Computed values

AgAuF3 (Pmmn); r²SCAN; main component V$_{zz}$ of the EFG tensor at Ag: -6.54 ×10²¹ V/m²; quadrupole asymmetry parameter for silver: 0.49
La$_{2}$N$_{2}$S (#15); r²SCAN; ΔE(VB1–VB2): 0.15 eV
C$_{32}$H$_{24}$N$_{2}$O$_{2}$ (#2); r²SCAN+rVV10; ΔE(VB1–VB2): 0.11 eV
Ba7Bi3O2 (I4/mmm); r²SCAN+rVV10; bulk modulus B$_{0}$: 38 GPa
Cu$_{3}$IrSr (#63); r²SCAN; reflectance at 450 nm: 50 %; reflectance at 550 nm: 53 %; reflectance at 633 nm: 52 %; reflectance at 650 nm: 53 %
HfFePt2 (I4/mmm); r²SCAN; DOS at the Fermi level (SOC included): 0.43 per eV per atom; cohesive energy E$_{c}$ including the spin-orbit interaction: 6.05 eV atom⁻¹
KPbHF6 (P1); r²SCAN; per-atom electron population of the occupied K(3p) states: 6.0; centroid of the occupied K 3p PDOS (E$_{VBM}$ = 0): -8.89 eV; per-atom electron population of the occupied Pb(6s) states: 0.8; centroid of the occupied Pb 6s PDOS (E$_{VBM}$ = 0): -5.63 eV; per-atom electron population of the occupied Pb(6p) states: 0.7; centroid of the occupied Pb 6p PDOS (E$_{VBM}$ = 0): -2.39 eV
KTlPb2Cl6 (R3); r²SCAN+rVV10; electron eff. mass (ab plane): 1.7 m_0; electron effective mass along [001]: 2.7 m_0
Mg$_{5}$Al(OH)$_{13}$·4H$_{2}$O (#1); HSE; theoretical bandgap: 4.96 eV
La$_{4}$SrSe$_{5}$ (#139); r²SCAN+rVV10; average interband ε₂ between 800 and 2500 nm: 7.5
Zn$_{2}$GeSe$_{4}$ (#121); GW (G0W0@r²SCAN); theoretical smallest direct band-gap energy E$_{g}$,dir: 2.87 eV; QP weight at the VBM: 0.77; Z(CBM): 0.79; theoretical energy gap including spin-orbit interaction: 2.76 eV; theoretical direct gap E$_{g}$,dir with spin-orbit coupling included: 2.76 eV
BaO$_{2}$F (#8); r²SCAN; C$_{11}$: 58.9 GPa; C$_{12}$: 30.0 GPa; C$_{13}$: 6.0 GPa; C$_{22}$: 97.3 GPa; C$_{23}$: 23.0 GPa; C$_{33}$: 40.4 GPa
PdSr$_{2}$Ba (#52); r²SCAN; theoretical bandgap: 0.00 eV
ReK$_{3}$Cl$_{2}$F$_{6}$ (#12); r²SCAN; ΔH$_{f}$: -2.47 eV atom⁻¹
SnZnBa$_{2}$S$_{5}$ (#36); r²SCAN+rVV10; per-atom electron population of the occupied Ba(5p) states: 6.0; centroid of the occupied Ba 5p PDOS (E$_{VBM}$ = 0): -11.82 eV; per-atom electron population of the occupied Zn(3d) states: 10; centroid of the occupied Zn 3d PDOS (E$_{VBM}$ = 0): -5.95 eV; per-atom electron population of the occupied Sn(5s) states: 1.2; centroid of the occupied Sn 5s PDOS (E$_{VBM}$ = 0): -7.75 eV
MoFr$_{2}$F$_{5}$ (#123); HSE; theoretical smallest direct band-gap energy E$_{g}$,dir: 3.66 eV